Calculations on Sn substituting for Sb (next to 2 Al and 2 In) in In2GaAlSb4 (space group P-4m2) (12.5% Sn) with PBEsol yield a lattice constant a of 4.441 Å, a lattice constant c of 12.85 Å, a mean distance from the doped site to its 4 nearest neighbours of 2.727 Å and a change in volume per atom of 0.026 %.

Calculations on WMoN2 (space group Cm, No. 8) with PBE yield a lattice constant a of 12.50 Å, a lattice constant b of 2.854 Å, a lattice constant c of 7.580 Å, a density of 12.61 g/cm³, a mean distance to the nearest neighbour of 2.175 Å and a β of the conventional cell of 116.0 °.

With PBE, we obtain for Zr_Hf in Hf3GeO8 (space group P-43m, No. 215) (with 8.33% zirconium) a lattice constant a of 5.079 Å, a mean distance from the doped site to its 8 nearest neighbours of 2.237 Å and a change in volume per atom of 0.133 %.

With PBE, we obtain for SnF2 (space group P4_12_12, No. 92) a lattice constant a of 5.246 Å and a lattice constant c of 8.459 Å.

With PBEsol, we obtain for B3C6PN2 (space group P1, No. 1) a lattice constant a of 3.741 Å, a lattice constant b of 4.590 Å and a lattice constant c of 5.322 Å.

Calculations on Ni4GeSi3 (space group R3, No. 146) with PBEsol yield a lattice constant a of 6.363 Å and a lattice constant c of 7.899 Å.

Calculations on La2SbBi (space group R-3m) with PBEsol yield a lattice constant a of 4.597 Å, a lattice constant c of 22.52 Å, a density of 7.353 g/cm³, a mean distance to the nearest neighbour of 3.241 Å and a shortest distance between two atoms of 3.231 Å.

Calculations on CoNiSi4 (space group P4/nmm, No. 129) with PBE yield a lattice constant a of 3.798 Å, a lattice constant c of 10.83 Å, a density of 4.891 g/cm³, a mean distance to the nearest neighbour of 2.313 Å and a shortest distance between two atoms of 2.295 Å.